Simulation summary

Crystal, Space group, Method, Theoretical lowest direct bandgap [eV], Theoretical band gap including spin-orbit coupling [eV], Density [g cm⁻³], ΔE vs. competing phases [meV per atom]
In4Se8Sn, R3m, r2SCANh, 0.68, 0.52, 5.69, 22